{"compound": "a-(ZnO)0.743(In2O3)0.12(Ga2O3)0.078(SnO2)0.06", "method": "r²SCAN+rVV10", "remark": "a learned potential made the glass", "density [g/cm³]": 5.929, "Young's modulus [GPa]": 102.346, "mean coordination of the cations": 4.608, "mean bond length [Å]": 2.023, "formation energy [eV/atom]": -1.682}